DFT results

Task: estimate the DFT-LDA result for trigonal scandium hafnium tantalum oxide ScHfTaO6 (space group P-31c) (under biaxial strain of -0.75% in the (0001) plane).
Answer: calculated direct band gap 3.644 eV

Q: What does r2SCAN meta-GGA give for tetragonal calcium titanium niobium oxide CaTiNb2O8 (space group I-4m2) (fixed CaZrNb2O8 cell)?
A: The calculated bandgap energy is 2.0 eV.